Calculated properties

Calculations on the (110) surface of HfZrN2 (P4/mmm) with PBEsol yield a surface energy σ of 1.67 J m-2. With r²SCAN, we obtain for the tetragonal BaCu<sub>2</sub>O<sub>2</sub>(100) surface (No. 141) a surface energy σ of 0.65 J m-2. With r²SCAN, we obtain for the tetragonal LiPd<sub>4</sub>Cd<sub>8</sub>(101) surface (No. 139) a surface energy σ of 0.91 J m-2. Calculations on the (111) surface of La2GeAs (Cmcm) with r²SCAN yield a surface energy σ of 0.70 J m-2. Calculations on the (113) surface of TiCuSiAs (P4/nmm) with r²SCAN yield a surface energy σ of 1.38 J m-2. With r²SCAN, we obtain for the rhombohedral ZnAlSbTe(01-15) surface (No. 160) (remark: may be polar) a surface energy σ of 0.67 J m-2. Calculations on the orthorhombic CaBi<sub>2</sub>(021) surface (No. 63) with r2SCAN+rVV10 yield a surface energy σ of 0.59 J m-2. With r²SCAN, we obtain for a (210) slab of gupeiite (triiron silicide) a surface energy σ of 2.26 J m-2. With r²SCAN, we obtain for the tetragonal Zn<sub>8</sub>TeSe<sub>7</sub>(111) surface (No. 115) a surface energy σ of 0.40 J m-2. Calculations on the tetragonal PrRh₂Si₂ (104) surface (I4/mmm, #139) with r²SCAN yield a surface energy σ of 1.60 J m-2. Calculations on the (001) surface of MnNi2 (I41/amd) with r²SCAN yield a surface energy σ of 2.11 J m-2. Calculations on the monoclinic Hf<sub>3</sub>SnO<sub>8</sub>(11-1) surface (No. 3) with r²SCAN yield a surface energy σ of 1.53 J m-2.